r²SCAN+rVV10 run on polar Pca2₁ Hf₀.₅Zr₀.₅O₂ containing Be on 3.12% of cation sites together with compensating O-site vacancies on 1.56% of O sites, biaxially strained (0%) (111) film, single Zr₁₆Hf₁₅BeO₆₃ SQS, coherent polarization reversal through the tetragonal structure (remark: the tetragonal structure is distorted) finished: volume per cation site (at the transition state) = 33.51 Å³, calculated band gap (at the transition state) = 4.30 eV
rev-vdW-DF2 run on O migration toward the interior of NiSi at its Ni/Si-terminated (010) facet, b < a < c, 1.7×10¹⁴ O atoms/cm², inward from the best on-surface site to the best site in the top 2.15 Å (remark: not checked against measurements; a whole plane shifted sideways, so it may depend on the slab's size; a lower route may have been missed; rough, as the saddle is mainly a motion of other atoms) finished: zero-point correction to the barrier = -0.02 eV, rate prefactor (300 °C) = 5.5e+12 s⁻¹